Calculated properties

When Sn-site Zn (12-fold site) in Remeika phase La₃Co₄Sn₁₃ (1 of 26 replaced) is calculated with DFT-PBE (remark: doubtful: it includes the strain energy of another functional's geometry), the substitutional energy is 0.1 eV.
When Ni-site Au (site 1 of 2) in ordered NiHf₀.₅Ti₀.₅O₃ (R3) (1 of 8 replaced) is calculated with BLYP (remark: doubtful: it includes the strain energy of another functional's geometry), the substitutional energy is 3.4 eV.
When In-site Al (site 3 of 4) in ordered In₀.₈Ga₀.₂As₀.₄Sb₀.₆ (Cm) (1 of 12 replaced) is calculated with DFT (LDA) (remark: doubtful: it includes the strain energy of another functional's geometry), the substitutional energy is -0.3 eV.
When Th-site Hf in Th-Au compound ThAu (Cmcm) (1 of 12 replaced) is calculated with DFT-r2SCAN, the substitutional energy is 0.7 eV.
We ran SevenNet-0 (machine-learned potential) on B-site Ge in AlBSb₂ (R3m) (1 of 7 replaced) and found that its substitutional energy is -0.9 eV.
When Ge on a lattice site (site 2 of 2) in R8 Si (1 of 32 replaced) is calculated with MACE-MPA-0 (machine-learned potential) (remark: doubtful), the substitutional energy is 0.2 eV.
When vanadium-site Fe in hafnium vanadium sulfide (HfVS₄) (P3̄m1) (1 of 4 replaced) is calculated with rev-vdW-DF2, the substitutional energy is 1.9 eV.
When W-site Mn (next to 8 W) in ordered W₀.₈Mo₀.₂ (C2/m) (1 of 28 replaced) is calculated with DFT-PBEsol, the substitutional energy is 0.6 eV.
When In-site Sn in ordered In₀.₂₅Ga₀.₂₅Al₀.₅P (P4̄2m) (1 of 4 replaced) is calculated with PBE+D3 (remark: doubtful: it includes the strain energy of another functional's geometry), the substitutional energy is 1.3 eV.
When O-site N in rutile TiO₂ (1 of 16 replaced) is calculated with DFT-PBEsol, the substitutional energy is 5.0 eV.
When Hf-site Na in HfZrCN (P3m1) (1 of 9 replaced) is calculated with DFT-PBEsol, the substitutional energy is 5.1 eV.
We ran LAK on S-site Se (next to 5 Zr) in ordered Hf₀.₂₅Zr₀.₇₅SiS (I4mm) (1 of 8 replaced) (remark: doubtful: it includes the strain energy of another functional's geometry) and found that its substitutional energy is 0.8 eV.